Simulation summary

gaseous Se(SMe)2⁺, doublet, cation of: bis(methanethiolato)selenium / ωB97X-D3(BJ) / Se-S distance (center to ligand): 2.133 Å / S-Se-S angle: 97 degrees
gaseous Se(SH)⁻, singlet, anion of: (sulfanyl)selenium / ωB97X-D3(BJ) / Se-S distance: 2.234 Å
gaseous Se(SH)2 / PBE0-D3(BJ) / Se-S distance (centre to ligand): 2.189 Å / intrinsic atomic orbital charge on the central Se: 0.11 e / Bader charge on the central Se: 0.25 e